NiPdAuZn [Pmmm, no. 47]
functional: SevenNet-l3i5 (machine-learned potential)
polycrystalline shear modulus in the Voigt-Reuss-Hill approximation: 42.22 GPa
E_VRH: 115.7 GPa
Poisson's ratio (Voigt–Reuss–Hill average): 0.370
isotropic aggregate VP: 4.107 km/s
polycrystalline transverse sound velocity: 1.867 km/s
elastic-constant Debye temperature TD: 256.1 K

Sr2BiSbO2S3 [Cm, no. 8]
functional: r2SCAN meta-GGA
formation enthalpy: -1.7 eV atom⁻¹

Ni9ZnGa2 [P4/mmm, no. 123], neutral Ga(Ni) (site 3 of 4), 48-atom cell, from the pure elements
functional: PET-OMat-S (machine-learned potential)
E_form: -0.5 eV

BaCu2P2 [P4/nmm, no. 129], (100) facet, 8.5 Å film
functional: vdW-DF-cx
average DOS within approximately ±0.2 eV of the Fermi level: 0.440 states/eV per atom

K2TlPO4 [Imm2, no. 44], (100) facet, 5.7 Å film
functional: HISS
calculated minimum direct energy gap: 4.573 eV

Sc5O2 [C2/c, no. 15]
functional: r2SCAN meta-GGA
formation enthalpy: -1.8 eV atom⁻¹

AgCu3In [P-1, no. 2]
functional: N12
average DOS within approximately ±0.2 eV of the Fermi level: 0.270 states/eV per atom

W5Cr [C2/m], (100) surface, 9.3 Å film
functional: r2SCAN meta-GGA
workfunction: 4.4 eV

Ti3VC2P2 [P3m1, no. 156], (11-20) facet, 7.8 Å film
functional: DFT (PBEsol)
average DOS within approximately ±0.2 eV of the Fermi level: 0.460 states/eV per atom

B2 cobalt monoaluminide, Au(Al), 1 in 16
functional: r2SCAN meta-GGA
average DOS within approximately ±0.4 eV of the Fermi level: 0.409 states/eV per atom

Sc5TiIn6 [Immm, no. 71], (001) facet, 13.3 Å film
functional: DFT (PBEsol)
average DOS within approximately ±0.2 eV of the Fermi level: 0.832 states/eV per atom
spin polarisation near the Fermi level: 16.49 %
maximum spin magnetic moment on a single atom: 1.075 μB

MgZn2P2 [P-3m1, no. 164], (11-20) facet, 9.8 Å film
functional: LAK
valence band maximum below the vacuum level: 4.9 eV